{"compound": "Ca3La4 intermetallic", "space_group": "I4/mmm", "system": "(101)-oriented surface, slab thickness = 7.4 Å", "method": "MACE-MPA-0 (machine-learned potential)", "surface energy per unit area [J/m2]": 0.61}
{"compound": "Ga3AlAs2Sb2", "space_group": "C2", "system": "neutral vacant arsenic site (next to 2 Al and 2 Ga), simulation box of 48 atoms", "method": "HSE06 hybrid DFT", "remark": "doubtful", "calculated largest E_g near the Fermi energy [eV]": 0.302, "calculated energy separation between the highest filled and lowest empty states [eV]": 0.000}
{"compound": "BaAgInP2 (barium silver indium phosphide)", "space_group": "C2/m", "system": "(110)-oriented surface, slab thickness = 8.1 Å", "method": "r2SCAN meta-GGA", "surface energy per unit area [J/m2]": 0.56}
{"compound": "Pd2Ag7 intermetallic", "space_group": "P-62m", "system": "neutral palladium-on-silver antisite defect (13-fold site), supercell of 27 atoms, under silver-rich conditions", "method": "DFT (PBEsol)", "formation enthalpy [eV]": -0.08}
{"compound": "Ag3Hg2In3Te6Se2", "space_group": "P1", "method": "r2SCAN meta-GGA", "atomic volume [Å3/atom]": 32.9}
{"compound": "KHS (potassium sulfhydrate)", "space_group": "R3m", "system": "(11-20)-oriented surface, slab thickness = 7.4 Å", "method": "HSE06 hybrid DFT", "calculated band gap [eV]": 3.95}
{"compound": "Ir2Pt intermetallic", "system": "(010) surface slab, thickness ≈ 12 Å, Co substituted for the outermost Ir", "method": "HSEsol", "remark": "doubtful", "work function [eV]": 4.85}
{"compound": "Ba3CaNi intermetallic", "space_group": "R-3m", "system": "substitutional zinc on the nickel site, substitution level 1/7", "method": "PET-OMat-S (machine-learned potential)", "substitutional energy [eV]": -0.19}